Computed values

Task: estimate the r2SCAN+rVV10 result for a vacuum-separated Hf0.5Zr0.5O2 (101) slab containing 12 cation planes and constructed from the non-centrosymmetric orthorhombic structure (space group Pca2_1) (polar axis c, Hf and Zr in alternate planes, 1×2 cell, with 1 × (O²⁻ added on the positive face and O²⁻ taken off on the negative face) per 74 Å² cell) (remark: not checked against measurements).
Answer: mean bond length of O bound to 2 cations (at the polarization's negative face) 2.03 Å, mean Bader charge of O bound to 2 cations (at the polarization's negative face) -1.28 e, mean bond length of O bound to 3 cations (at the polarization's negative face) 2.13 Å and mean Bader charge of O bound to 3 cations (at the polarization's negative face) -1.31 e

Task: estimate the r2SCAN+rVV10 result for a vacuum-separated ZrO2 (011) slab containing 8 cation planes and constructed from the non-centrosymmetric orthorhombic structure (space group Pca2_1) (polar axis c, with 1 × (O²⁻ added on the positive face and O²⁻ taken off on the negative face) per 38 Å² cell) (remark: not checked against measurements; it may have no barrier to the lower form; only metastable).
Answer: mean bond length of O bound to 2 cations (at the polarization's positive face) 2.00 Å, mean Bader charge of O bound to 2 cations (at the polarization's positive face) -1.26 e, mean bond length of O bound to 3 cations (at the polarization's positive face) 2.14 Å and mean Bader charge of O bound to 3 cations (at the polarization's positive face) -1.34 e